DFT results

Formula & System & Method & Remark & log10(θ) at adsorption-desorption equilibrium for the intact molecule, 250 °C, reactions ignored \\
\hline
amorphous SiO2 with 4.1 OH per nm² & tetrakis(tert-butoxo)hafnium adsorbed on a full inhibitor layer of acetic acid (bound by AcOH + OH* → C2H3O2* + H2O; 3.4 per nm²), 1.45 nm² cell, gas at 10 Pa & transition-state theory on HSE06-D3(BJ)//r²SCAN+rVV10 & not checked against measurements; one patch of a glass that a learned potential made; the slab has a lower form; with estimated vibrations & -7.9 \\
clean Ru(0001) surface & tetrakis(dimethylamido)hafnium adsorbed on a full inhibitor layer of butanethiol (bound by BuSH → C4H9S* + ½ H2; 5.7 per nm²), lateral cell area 1.57 nm², under 10 Pa of gas & transition-state theory on optB88-vdW//r²SCAN+rVV10 & not checked against measurements; with estimated vibrations & -8.8 \\
β-Si3N4(0001) surface with OH and NH densities of 6.0 and 6.0 nm⁻², respectively & dichlorobis(cyclopentadienyl)hafnium adsorbed, lateral cell area 1.50 nm², under 10 Pa of gas & transition-state theory on r²SCAN+rVV10 & not checked against measurements; the slab has a lower form & -7.2 \\
clean W(110) surface & hexamethyldisilazane adsorbed, lateral cell area 1.13 nm², under 10 Pa of gas & transition-state theory on rev-vdW-DF2//r²SCAN+rVV10 & this method missed its lab check on desorption & -8.3 \\